First-principles data

| Formula | System | Functional | Remark | Result |
|---|---|---|---|---|
| Si(OSiH3)(NH2)2-NHSiH3 + F⁻ reaction in water (Si–N cleavage, silicon oxynitride cluster model) | 3 further explicit waters, etchant at 1 mol/L, associative path | LC-ωPBE-D3(BJ)/SMD//B3LYP-D4 | this method missed its lab check; in ωB97M-V/SMD it lies below a neighboring minimum, so is no barrier from that side | Gibbs energy of the second transition state relative to the separated reactants (H transfer, 25 °C) 70.0 kJ/mol |
| Si–O bond cleavage in the silicon oxynitride cluster model SiF3-OSi(NH2)3 by OH⁻ in aqueous solution | 3 further explicit waters, etchant at 1 mol/L, associative path | PBE0-D3(BJ)/SMD//B3LYP-D4 | this method missed its lab check; in ωB97M-V/SMD it lies below a neighboring minimum, so is no barrier from that side | Gibbs energy of the second transition state relative to the separated reactants (2 H transfers, 25 °C) 7.7 kJ/mol; Gibbs energy of the third transition state relative to the separated reactants (Si-O forms, 25 °C) -26.5 kJ/mol; Gibbs energy of the fourth transition state relative to the separated reactants (H transfer, 25 °C) -32.6 kJ/mol |